Calculated properties

Formula	Symmetry	System	Theory	Remark	Result
antipolar orthorhombic Pbca HfO2 with a titanium cation fraction of 6.25%	-	clamped to the polar phase's (111) plane at -1% biaxial strain, in its own lowest orientation, one quasi-random Hf30Ti2O64 cell	r2SCAN+rVV10	not checked against measurements	relative energy (polar Pca2_1 film = 0) -22.1 meV per formula unit
4H-SiC	-	point defect B_i, 4H polytype, charge +3	r²SCAN	-	nearest-neighbor B–C distance 1.73 angstrom; bond-stretching force constant k between B and its nearest C neighbor 2.4 eV/Å²; d(B–C) for the 2nd–4th nearest C atoms 1.75 angstrom; radial force constant kr between B and each of the 2nd to 4th closest neighbouring C atoms 1.6 eV/Å²; separation between the boron atom and each of its 6 nearest silicon atoms 2.31 angstrom; longitudinal force constant ΦL(B–Si) for the 6 Si atoms nearest to B 5.4 eV/Å²
P42/nmc tetragonal ZrO2 containing 9.38% aluminum and 9.38% vanadium on the metal sites	-	stress-free, one quasi-random Zr26Al3V3O64 cell	r2SCAN+rVV10	not checked against measurements; the tetragonal cell is distorted, and is tetragonal only on average; the cell is held, and may deform if free	mean high-frequency relative permittivity 5.14
missing oxygen atom in amorphous In-Ga oxide with an In-to-Ga atomic ratio of 2:1	-	180-atom sample no. 1, Fermi level at the conduction band minimum, against ½O2	r²SCAN	a learned potential made the glass; not checked against measurements	minimum formation energy among the sites for charge +2 1.40 eV; minimum formation energy among the sites for charge 0 2.78 eV
the aqueous cleavage of the Si-C bond of Si(OH)2F-CH2SiH3 (a cluster model of SiC or SiCO) by water	-	3 further explicit waters, in pure water, associative path	ωB97M-V/C-PCM//B3LYP-D4	this method missed its lab check	Gibbs free energy of the reactant complex relative to the separated reactants at 25 °C 11.3 kJ/mol; ΔG(INT) vs. separated reactants (adduct, 25 °C) 89.5 kJ/mol; Gibbs free energy of TS2 (Si–C bond cleavage with 3 H transfers) relative to the separated reactants at 25 °C 176.5 kJ/mol; free energy of the product complex with respect to the isolated reactants at 25 °C -63.3 kJ/mol
(100) facet of CoSi, Co/Si-terminated, with adsorbed NO	-	1.17 nm² cell	rev-vdW-DF2	-	WF at 0.9 per nm² 4.81 eV; mean Bader charge per adsorbate at 0.9 per nm² -0.29 e; WF at 3.4 per nm² 4.81 eV; mean Bader charge per adsorbate at 3.4 per nm² -0.29 e; WF at 5.1 per nm² 4.72 eV; mean Bader charge per adsorbate at 5.1 per nm² -0.29 e
Cu	-	Cu-vacancy-assisted migration of Cu-site Pd, path: the lowest for long-range travel	r²SCAN	a rival form or path lies close; the same calculation in PBEsol missed its lab check	lowest eigenvalue of the saddle-point elastic dipole tensor relative to the orientation-averaged ground state (positive for lattice expansion) -3.2 eV; ΔP2 (ΔP1 ≤ ΔP2 ≤ ΔP3), principal values of the saddle-point elastic dipole minus the orientation-averaged ground-state dipole, positive = expansive 0.8 eV; maximum eigenvalue of the elastic dipole difference P_saddle − ⟨Pgs⟩, with ⟨ ⟩ the average over orientations (positive = expansive) 5.4 eV
bare (0001) face of ruthenium	-	reaction [C6H15O3Si]* + HfI4 → I* + [C6H15O3Si]HfI3* at a full inhibitor layer of trimethoxy(propyl)silane (bound by Si(nPr)(OMe)3 → SiC6H15O3* + ½ H2; 1.9 per nm²), 1.57 nm² cell	r2SCAN+rVV10	not checked against measurements; other bonds change too	energy change of reaction from isolated reactants to adsorbed products -3.06 eV
bond scission in a free Co(CO)2(NO)(OH2) molecule to form Co(CO)2(NO) and H2O	-	-	r2SCAN-D4//ωB97X-D3(BJ)	not checked against measurements	energy required to break the bond at T = 0 K 0.61 eV
gaseous CFI	-	name: fluoroiodomethylene	binary-encounter-Bethe (BEB) theory on Hartree-Fock orbitals with an ωB97M-V threshold	not checked against measurements	electron-impact TICS at 10 eV 0.0306 Å²; electron-impact TICS at 12 eV 0.640 Å²; electron-impact TICS at 15 eV 1.90 Å²; electron-impact TICS at 20 eV 3.53 Å²; electron-impact TICS at 30 eV 5.67 Å²; electron-impact TICS at 50 eV 7.28 Å²
wurtzite AlN with Hf on 6.25% of the cation sites and compensating vacancies on 2.08% of the cation sites	-	(0001) film at -1% biaxial strain, one quasi-random Al44Hf3N48 cell, single domain	GGA-PBEsol	not checked against measurements	elastic constant C11 357 GPa; elastic constant C12 147 GPa; elastic constant C13 111 GPa; elastic constant C33 327 GPa; elastic constant C44 96 GPa
MoSi2	I4/mmm	free-standing 1.81 nm thick (110) film, 8 atomic layers, with 5.6 F atoms/nm² adsorbed in an ordered layer on the top face	r²SCAN	-	density of states at the Fermi energy per conductor atom 0.260 states/(eV atom)
amorphous HfO2 with 6.7 OH per nm²	-	reaction O-H* + Hf(MeCp)2Me2 → O-Hf(MeCp)2Me* + CH4 (Hf(MeCp)2Me2 = dimethylbis(methylcyclopentadienyl)hafnium) at a full inhibitor layer of bis(dimethylamino)dimethylsilane (bound by SiMe2(NMe2)2 + H* → SiC4H12N* + C2H7N; 1.7 per nm²), 1.19 nm² cell, gas at 10 Pa	transition-state theory on optB88-vdW//r2SCAN+rVV10	not checked against measurements; one patch of a glass that a learned potential made; with estimated vibrations	log10 of the backward rate constant (s⁻¹) at 250 °C -15.4; −kB d ln k_des/d(1/T) of the gaseous product at 250 °C 0.23 eV; lg(k_des/s⁻¹) for gaseous product desorption, T = 250 °C 10.7; log10 of the reactive sticking probability at 250 °C -15.8
a-Si3N4 slab terminated by NH2 (4.3 nm⁻²) and NH (4.3 nm⁻²)	-	reaction N-H* + Ru(EtCp)(dmpd) → N-Ru(dmpd)* + EtCpH (Ru(EtCp)(dmpd) = (2,4-dimethylpentadienyl)(ethylcyclopentadienyl)ruthenium) at a full inhibitor layer of acetylacetone (enol) (bound by Hacac + NH2* → C5H7O2* + NH3; 3.4 per nm²), less one molecule per cell,, 1.16 nm² cell, gas at 10 Pa	transition-state theory on HSE06-D3(BJ)//r2SCAN+rVV10	not checked against measurements; a spectator ligand has slipped on or left its metal; crowded by its periodic images; its edge-sharing tetrahedra may be unusually reactive; one patch of a glass that a learned potential made; the slab has a lower form; with estimated vibrations	log10 of the net rate per site in s⁻¹ at 150 °C, ignoring competing reactions -36.4; log10 of the net rate per site in s⁻¹ at 250 °C, ignoring competing reactions -30.0; log10 of the net rate per site in s⁻¹ at 350 °C, ignoring competing reactions -25.6
a free-standing (010) film of 6 cation layers cut from monoclinic (P21/c) ZrO2	-	with 1 × (3 O replaced by 2 N) on each face per 27 Å² cell	HSE06 on r2SCAN+rVV10 geometries	not checked against measurements	surface energy σ (mean of both faces, relative to the crystal and free NH3 and H2O at 0 K) 4.6 J/m2; total energy referenced to the monoclinic (P21/c) bulk crystal and isolated NH3 and H2O at T = 0 K 1289.0 meV per cation; substitution energy relative to the bare film per 3 O replaced with 2 N, with NH3 as reactant and H2O as product (negative if favourable) 5.566 eV; unsigned vacuum potential jump ΔV_vac between opposite faces 0.00 eV; ΔIP vs. bare film (bulk VBM reference, mean of both surfaces) 0.01 eV
BHCl2/Mo(110) adsorption system	-	-	rev-vdW-DF2	-	d(Cl_ads–Mo_surf), shortest 2.53 angstrom; d(B_ads–Mo_surf), shortest 2.30 angstrom; d(H_ads–Mo_surf), shortest 1.96 angstrom; chlorine–boron bond length in the adsorbate 1.89 angstrom; boron–hydrogen bond length in the adsorbate 1.28 angstrom
wurtzite AlN with Sc on 29.2% of the cation sites	-	stress-free, one quasi-random Al34Sc14N48 cell, single domain	r2SCAN+rVV10	-	elastic constant C11 323 GPa; elastic constant C12 149 GPa; elastic constant C13 132 GPa; elastic constant C33 234 GPa; elastic constant C44 104 GPa
rocksalt-structured GaN with 8.33% of its cation sites taken by Ca and 8.33% by Ge	-	stress-free, one quasi-random Ga40Ca4Ge4N48 cell	GGA-PBEsol	the same calculation in HSE06 missed its lab check	calculated band-gap energy (counting any defect levels) 1.0 eV
the gas-phase protolysis SiH3N(CH3)2 + HCl → SiH2ClN(CH3)2 + H2	-	-	transition-state theory with Eckart tunneling on CCSD(T)//ωB97X-D3(BJ)	the same calculation in ωB97M-V missed its lab check on rates	base-10 logarithm of the limiting high-pressure rate constant k∞ in cm³ molecule⁻¹ s⁻¹ at 100 °C -30.8; base-10 logarithm of the limiting high-pressure rate constant k∞ in cm³ molecule⁻¹ s⁻¹ at 200 °C -27.2; base-10 logarithm of the limiting high-pressure rate constant k∞ in cm³ molecule⁻¹ s⁻¹ at 300 °C -24.7; base-10 logarithm of the limiting high-pressure rate constant k∞ in cm³ molecule⁻¹ s⁻¹ at 400 °C -23.0
non-crystalline SiO2 carrying 4.1 OH per nm² of surface	-	O atom (in CH3O3S; bonded to S, and to Si of the surface) of the adsorbed product of the step OH* + MeSO3H → O3SMe* + H2O, coverage 0.69 per nm²	HSE06 ΔSCF on r2SCAN+rVV10 geometries	its lab check passed, but had no case like this; one small patch, and a learned potential made the glass; the surface is metastable, as it has a lower form; the product may have lower forms	O 1s BE (vs. E_vac of the adsorbate-free surface, one-point calibration to experiment) 539.47 eV; O 1s binding energy shift relative to the substrate peak 1.30 eV
Cl/Si(100)-(2×1) (1 Cl per dimer atom, then Cl → F at 6.8 nm⁻²)	-	recoil ejection of SiF from the surface, kick along the outward normal to the group SiF as a whole, which has 3 Si-Si bonds to the surface and whose Si lies 1.51 Å below the highest atom, 1.18 nm² cell at 0 K, one trajectory after a recoil of 8.553 eV	r2SCAN molecular dynamics	-	maximum substrate atom displacement at the moment of SiF escape 1.26 angstrom
hexagonal Ti	P63/mmc, no. 194	close-packed step edges (alternating A/B) on the (0001) face, unreconstructed, one layer high, from the vicinal (01-19) surface with terraces 11.3 Å wide, mean of two alternating steps	RPBE on rescaled PBEsol geometries	such dipoles came out smaller than the few measured ones	step dipole per period along the edge (positive values lower the work function) 0.379 D
single Cu dopant replacing a host atom 3.7 Å under the Rh(100) surface	-	-	RPBE on rescaled rev-vdW-DF2 geometries	the same calculation in rev-vdW-DF2 missed its lab check on pure metals	formation energy of substitutional Cu on the Rh site (referenced to the elemental solids) 0.35 eV
bare (110) face of tungsten	-	reaction Hf(NMe2)4 → C8H23HfN4* + H* (by C-H scission; Hf(NMe2)4 = tetrakis(dimethylamido)hafnium), 1.13 nm² cell	r2SCAN+rVV10	-	C–H separation at the saddle point for the bond that breaks 1.48 angstrom; TS imaginary frequency (lower bound) 1117 1/cm; zero-point energy of the transition state less that of the separated reactants -0.11 eV
gas-phase dissociative ionization e⁻ + OsMe → Os⁺ + CH3 + 2 e⁻	-	-	r2SCAN-D4//ωB97X-D3(BJ)	not checked against measurements	reaction threshold energy from thermochemistry at 0 K 10.93 eV
transition state of the gas-phase silylation Mo(CH2CHCH2)Cp(CO)2 + SiH4 → Mo(CH2CHCH2)(SiH3)(CO)2 + CpH	-	singlet path	ωB97X-D3(BJ)	-	length of the forming H–C bond 1.60 angstrom; Mayer bond index for the forming H-C bond 0.34
adlayer of EtCp on Al/Ni-terminated NiAl(110)	-	1.64 nm² cell	optB88-vdW//rev-vdW-DF2	not checked against measurements	average formation energy per adsorbate at a coverage of 0.6 nm⁻², relative to gas-phase CH4 and H2 6.52 eV; average formation energy per adsorbate at a coverage of 1.2 nm⁻², relative to gas-phase CH4 and H2 6.57 eV; average formation energy per adsorbate at a coverage of 1.8 nm⁻², relative to gas-phase CH4 and H2 6.49 eV; average formation energy per adsorbate at a coverage of 2.4 nm⁻², relative to gas-phase CH4 and H2 6.54 eV; average formation energy per adsorbate at a coverage of 4.3 nm⁻², relative to gas-phase CH4 and H2 6.71 eV
amorphous oxide with a metal composition of In:Ga:Zn = 1:2:1	-	O atom (bonded to 1 In, 1 Ga and 2 Zn; 3.14 Å from the defect) at an O vacancy holding one H (charge -1; as H on metal; the missing O was bonded to 1 In, 2 Ga and 1 Zn; nearest metals Zn at 1.8 Å, In at 2.2 Å, Ga at 2.4 Å, Ga at 3.1 Å and Zn at 3.4 Å)	r²SCAN	such values missed their lab check; a learned potential made the glass; it may ionize in a larger cell; metals trap two of the electrons, and in HSE06 such forms are almost never as stable as charge +1	oxygen-17 quadrupolar coupling C_Q 2.48 MHz; quadrupolar asymmetry parameter ηQ 0.47
TaCl4 + H channel of gas-phase TaHCl4 dissociation	-	-	ωB97M-V//ωB97X-D3(BJ)	not checked against measurements	energy required to break the bond at T = 0 K 2.39 eV
amorphous oxide of In and Ga in the atomic ratio 1:1	-	O atom (bonded to 2 In and 1 Ga; 3.51 Å from the defect) at interstitial H (charge +1; as a hydroxyl; nearest metals In at 2.7 Å, In at 2.7 Å, Ga at 2.8 Å, In at 2.8 Å and In at 2.9 Å)	LAK on r2SCAN geometries	such values missed their lab check; a learned potential made the glass; includes a lasting rearrangement of the glass	oxygen-17 quadrupolar coupling C_Q 4.99 MHz
gaseous AsH2Br	-	name: bromoarsine	ωB97M-V without VV10//ωB97X-D3(BJ)	-	electric dipole moment 1.89 D
gas-phase electron-impact dissociative ionization SF2Cl + e⁻ → Cl⁺ + SF2 + 2e⁻	-	-	CCSD(T)//ωB97X-D3(BJ)	not checked against measurements	reaction threshold energy from thermochemistry at 0 K 13.85 eV